Computed values

AgCoMo3Nb3 (R3) was studied in DFT-PBE, where its net spin moment equals 0.17 Bohr magnetons per atom.
Within r2SCAN+D3(BJ)-ATM, NbTaK2O6 (Pm) is found to have a theoretical direct gap E_g,dir of 2.713 eV.
IrCs2Cl3I3 (R3m) was studied in DFT-PBE, where its net spin moment equals 0.11 Bohr magnetons per atom.
AlTaO4 (C2/m) (-2.25% uniaxial strain along [010], other dimensions held) was studied in DFT (r2SCAN), where its orientationally averaged effective hole mass (harmonic average) equals 2.592 m_0, its strain energy per atom equals 7.777 meV atom⁻¹ and its longitudinal stress in uniaxial tension (+) or compression (−) equals -9.156 GPa.
wurtzite InP (P63mc) (+2% biaxial strain in the (0001) plane) was studied in Vashishta (force field), where its lowest ω_opt(Γ) (< 0 if imaginary) equals 79.47 cm^-1.
SbGaN2 (P3m1) was studied in DFT-PBE, where its volume per atom equals 16.9 Å3/atom.
calcite-type InBO3 (R-3c) was studied in TPSS (remark: doubtful: it includes the strain energy of another functional's geometry), where its ΔE_f equals -2.07 eV/atom.
Within DFT-PBEsol, tetragonal WO3 (P4/nmm) ((001) biaxial strain, ε = +1.5%) (remark: doubtful) is found to have an orientationally averaged effective hole mass (harmonic average) of 1.711 m_0.